Computed values

TaC [Fm-3m], Au solute, rich conditions defined by equilibrium with the elemental solids or by vacancy formation energies falling to zero, other intermetallic or compound phases disregarded | PBEsol on r²SCAN geometries (remark: the same calculation in r2SCAN missed its lab check) | equilibrium activation energy for diffusion by the C vacancy mechanism, relative to its most stable site (Ta-rich limit): 3.40 eV | Q (V_C mechanism, equilibrium, C-rich, from the most stable site): 3.83 eV
ZrC [Fm-3m], Ru solute, rich conditions defined by equilibrium with the elemental solids or by vacancy formation energies falling to zero, other intermetallic or compound phases disregarded | DFT-r2SCAN (remark: this method missed its lab check) | equilibrium activation energy for diffusion by the C vacancy mechanism, relative to its most stable site (Zr-rich limit): 3.58 eV | Q (V_C mechanism, equilibrium, C-rich, from the most stable site): 7.01 eV
TiC [Fm-3m], Au solute, rich conditions defined by equilibrium with the elemental solids or by vacancy formation energies falling to zero, other intermetallic or compound phases disregarded | optB86b-vdW on r²SCAN geometries (remark: the same calculation in r2SCAN missed its lab check) | equilibrium activation energy for diffusion by the C vacancy mechanism, relative to its most stable site (Ti-rich limit): 3.01 eV | Q (V_C mechanism, equilibrium, C-rich, from the most stable site): 3.87 eV
MoC [P-6m2], Al solute, rich conditions defined by equilibrium with the elemental solids or by vacancy formation energies falling to zero, other intermetallic or compound phases disregarded | PBEsol on r²SCAN geometries (remark: the same calculation in r2SCAN missed its lab check; this route is in doubt) | equilibrium activation energy for diffusion by the C vacancy mechanism, relative to its most stable site (Mo-rich limit): 5.66 eV | Q (V_C mechanism, equilibrium, C-rich, from the most stable site): 7.01 eV
WC [P-6m2], dissolved Ag, rich limits set by the pure elements or spontaneous vacancies, ignoring other compounds | PBEsol on r²SCAN geometries (remark: the same calculation in r2SCAN missed its lab check; this route is in doubt) | equilibrium activation energy for diffusion by the C vacancy mechanism, relative to its most stable site (W-rich limit): 8.78 eV | Q (V_C mechanism, equilibrium, C-rich, from the most stable site): 10.26 eV